Calculated properties

When a neutral Br vacancy in trigonal Br6 Hf1 Li2 (P-31m, #162) (27-atom supercell) is calculated with HLE16, the calculated largest energy gap near the Fermi level is 3.090 eV and the calculated E_gap (HOMO-LUMO) is 0.000 eV.